First-principles data

optB88-vdW predicts that AsIn4Sb3 [P-43m] has a volume of 35.1 Å³ per atom.
HSE06@PBE gives a sheet of Cd3Br4Cl2 [P-1] (1 layer) an ionization potential of 8.16 eV.
PET-OMat-S (machine-learned potential) gives a neutral germanium vacancy (site 2 of 3) in Ge3N8Si2Sn [Pm] (relative to the pure elements, supercell of 28 atoms) a formation energy of 8.67 eV.
PBEsol predicts that a film, in (001) orientation, of OsSe2 (approximately 9 Å thick) has a computed band gap of 0.24 eV.
PBE gives the (010) surface plane of Al4As3P [Cm] (6.0 Å slab) a surface energy of 0.79 J/m².
PBEsol gives the (110) surface plane of CoMnNi2 [F-43m] (5.9 Å slab) a net magnetic moment of 1.63 μB per atom.
PET-OMat-S (machine-learned potential) predicts that CMo [F-43m] has a volume of 12.8 Å³ per atom.
LDA gives a nitrogen substitutional on oxygen in a sheet of OTl2 (doped with 25% nitrogen) (remark: doubtful: the moment doesn't fit the electron count, so bands are partly filled on this k-mesh) a net spin moment of the cell of 0.600 μB and a largest spin moment on one atom of 0.373 μB.